First-principles data

formula  symmetry  case  functional  remark  result
bare Ru(0001)  -  band of the twist of NH2 bonded to N and Ru (mixed with the rock of NH2 bonded to N and Ru; one mode per cell) at the reacting site after the step N2H4 → NHNH2* + H* (N2H4 dissociates at a bond to H), 1.0 nm² cell  rev-vdW-DF2  not checked against measurements; the product may have lower forms  I_IR per cell (E ⊥ surface) 0.0 km/mol
gaseous Si(OEt)2  -  name: diethoxosilicon  ωB97X-D3(BJ)  -  Hirshfeld atomic charge of Si 0.27 e; Hirshfeld charge on each ethoxo ligand -0.13 e
P–O scission by HF₂⁻(aq) in PO(OH)₂-OPO(OH)₂ (PSG cluster model)  -  3 additional explicit water molecules, 1 M etchant, associative mechanism  B3LYP-D4/C-PCM  this method missed its lab check  free-energy increase ΔG at 25 °C between the two states identified by ωB97M-V as setting the barrier 108.8 kJ mol⁻¹
amorphous indium zinc oxide with an atomic In:Zn ratio of 5:1  -  O atom (bonded to 3 In at 2.06 to 2.24 Å), melt-quench model no. 1, without defects  HSE06 on r2SCAN geometries  such values missed their lab check; a learned potential made the glass  ¹⁷O C_Q 5.64 MHz
monoclinic HfO2  P21/c  N on O's site next to a vacancy of O, in its lowest form at each charge  hybrid DFT (HSE06)  not checked against measurements  ΔE_f (q = +1, E_F = E_VBM) at a hydrostatic volume change ΔV/V_0 = -1.5% 10 meV; ΔE_f (q = +1, E_F = E_VBM) at a hydrostatic volume change ΔV/V_0 = +1.5% -15 meV; change in defect formation energy at -2% biaxial strain in the (001) plane for charge state +1, with the Fermi level at the VBM -92 meV; change in defect formation energy at +2% biaxial strain in the (001) plane for charge state +1, with the Fermi level at the VBM -6 meV; strain-induced shift in formation energy for charge state q = +1 with E_F at the valence band maximum, uniaxial stress along [100], ε = -1% -17 meV; strain-induced shift in formation energy for charge state q = +1 with E_F at the valence band maximum, uniaxial stress along [100], ε = +1% 14 meV
amorphous InGaZnO₄  -  In atom (with a share of the trapped electrons; neighbours O at 2.14, 2.17, 2.18 and 2.23 Å; nearest metal In at 2.70 Å; 1.75 Å from the defect) at an O vacancy (charge 0; the missing O was bonded to 2 In and 1 Zn; nearest metals In at 1.8 Å, In at 1.8 Å, Zn at 2.9 Å, Zn at 3.4 Å and Ga at 3.6 Å)  LAK on r2SCAN geometries  such values missed their lab check, which had only other elements; a learned potential made the glass  nuclear quadrupole interaction constant C_Q(¹¹⁵In) -163 MHz; quadrupolar asymmetry parameter η_Q 0.47
aqueous species Al(C₂H₄NO₂)(OH)(H₂O)₃⁺  -  octahedral, singlet, ligand bound by 1 amine N and 1 carboxyl O; ligand, in any protonation state: glycinate  ωB97M-V/SMD//B3LYP-D4 with no outer waters  -  ε_HOMO -10.389 eV; E_LUMO (possibly a diffuse state) 0.434 eV; gas-to-solution transfer energy (continuum solvent model) -388.7 kJ mol⁻¹; dipole moment about the center of mass 10.84 D
MoO2Cl2 adsorbed on Si-terminated tetragonal MoSi2(112) precovered with 8.1 Cl per nm²  -  1.24 nm² cell  RPBE//rev-vdW-DF2  the same calculation in rev-vdW-DF2 missed its lab check on clean surfaces; the surface itself rearranges; the layer rearranges into a higher form than its reference, and a lower one may exist; it may split as it lands; the layer has a lower arrangement that the search missed; may include a further rebuilding of the surface  energy of adsorption (negative = exothermic) 1.68 eV
a-Al₂O₃ with a surface OH coverage of 7.2 per nm²  -  reaction [C2H2N3]* + Mo(CO)6 → [C2H2N3]Mo(CO)5* + CO at a full inhibitor layer of 1,2,4-triazole (bound by triazole + OH* → C2H2N3* + H2O; 2.7 per nm²), less one molecule per cell,, 1.11 nm² supercell  rev-vdW-DF2//r2SCAN+rVV10  not checked against measurements; an unconfirmed saddle; one patch of a glass that a learned potential made; the slab has a lower form  transition-state energy relative to the separated reactants 0.91 eV; activation barrier from the adsorbed state 1.38 eV
Ir  Fm-3m, #225  Ti_Ir at the ISF on the (111) plane  DFT (r2SCAN)  not checked against measurements  E_seg at the site nearest the fault plane, negative for binding -0.338 eV
monoclinic (P21/c) Hf0.5Zr0.5O2 with Zn on 3.12% of the cation sites and compensating vacancies on 1.56% of the O sites  -  clamped to the polar phase's (111) plane at 0% biaxial strain, in its own lowest orientation, one quasi-random Zr16Hf15ZnO63 cell  r2SCAN+rVV10  the monoclinic phase is strongly distorted  mass per unit volume 7.685 g/cm³; effective polar-mode frequency 262 cm^-1
clean Mo(110)  -  reaction MoO2Cl2 → MoOCl2* + O* at a full inhibitor layer of acetylacetone (enol) (bound by Hacac → C5H7O2* + ½ H2; 3.3 per nm²), supercell area 1.54 nm², p_gas = 10 Pa  transition-state theory on r2SCAN+rVV10  not checked against measurements; from a constrained structure, not a true saddle; the adsorbed precursor is ionized, so this holds only at about one per cell; the inhibitors move aside, over an unknown barrier; the top may be a constrained point on the way into the layer; with estimated vibrations  E_a(from adsorbed state, 400 °C) in the Arrhenius rate law 0.33 eV; base-10 logarithm of the Arrhenius A factor for reaction from the adsorbed precursor state in s⁻¹ at 400 °C 11.8; log10[k(400 °C)/s⁻¹] for the adsorbed precursor state reacting 9.4; log10(forward TOF / s⁻¹) at 400 °C, without the back reaction 2.0
hydroxylated monoclinic ZrO2(-111), with 4.5 bridging OH per nm², after replacing 4.5 OH per nm² by Br  -  reaction OH(surface) + HBr(g) → Br(surface) + H2O(g), 1.33 nm² cell  rev-vdW-DF2//r2SCAN+rVV10  not checked against measurements  average ΔE of reaction over the coverage range from zero to the present coverage -0.32 eV; mean differential reaction energy over the coverage step from 3.0 per nm² to this coverage -0.02 eV
NH₃ on Si₀.₅Ge₀.₅(100)-(2×1):Cl, one Cl on every dimer atom  -  0.82 intact molecules per nm²  r2SCAN+rVV10  one random arrangement of the alloy  E_def(surface) 0.57 eV; distortion energy of the adsorbate, E_dist,ads 0.00 eV; interaction energy between the distorted adsorbate and distorted surface -1.10 eV; change in nonlocal dispersion energy on adsorption -0.20 eV; change in vibrational zero-point energy (ZPE) due to adsorption 0.13 eV; harmonic wavenumber of the highest-frequency adsorbate mode 3464 cm^-1
the reaction B2* → 2 B* on Si-terminated PtSi(011) (axes b < a < c)  -  -  harmonic transition-state theory on r2SCAN+rVV10//rev-vdW-DF2  the same calculation in rev-vdW-DF2 missed its lab check on barriers; the saddle has no imaginary mode on a rigid slab; the barrier may be too low, as DFT didn't follow the whole path  log10 of the rate constant of the forward reaction in s⁻¹ at 200 °C -0.9; log10 of the rate constant of the forward reaction in s⁻¹ at 300 °C 1.4; log10 of the rate constant of the forward reaction in s⁻¹ at 400 °C 3.1; log10 of the site-normalized backward rate constant in s⁻¹ at unit coverages, 300 °C 4.8
dried amorphous SiO2, with strained, exposed Si and 1.4 free OH per nm²  -  reaction Si2H6 → SiH2(SiH3)* + H* (opening one of the surface's Si-O bonds), 1.45 nm² cell  r2SCAN+rVV10  one patch of a glass that a learned potential made; the slab has a lower form  Bader net atomic charge of the reacting O at the saddle point -1.67 e; Bader net atomic charge of the reacting H at the saddle point -0.76 e